With optB88-vdW, we obtain for VPt2S3Se3 [P3m1] (remark: doubtful: it includes the strain energy of another functional's geometry) a formation energy of -0.53 eV atom⁻¹.
With DFT (r2SCAN), we obtain for GaNbO4 [F-43m] (remark: doubtful) an electron effective mass m* of 0.83 mₑ.
With SCAN+rVV10, we obtain for hexagonal Ti5Nb [P-62m, hexagonal] a DOS within ~0.2 eV of E_F of 1.401 states/eV per atom.
Calculations on trigonal In2AlN3 [P3m1, trigonal] with DFT (r2SCAN) yield a volume per atom of 13.8 Å3/atom.